At the DFT (r2SCAN) level, tetragonal Zr<sub>3</sub>Pd<sub>12</sub>Ag (P4/mmm, No. 123) shows a shear modulus of 73.7 GPa, a Young's modulus of 194 GPa, a Poisson's ratio σ of 0.31, a density of 10.8 g/cc, a bulk modulus of elasticity of 173 GPa and a universal anisotropic index of 0.43.
According to DFT (r2SCAN), triclinic Sn<sub>2</sub>GeF<sub>6</sub> (P-1, No. 2) has a shear modulus of 8.6 GPa, a Young's modulus of 21.7 GPa, a Poisson's ratio σ of 0.26, a density of 4.41 g/cc, a bulk modulus of elasticity of 13.5 GPa and a universal anisotropic index of 3.6.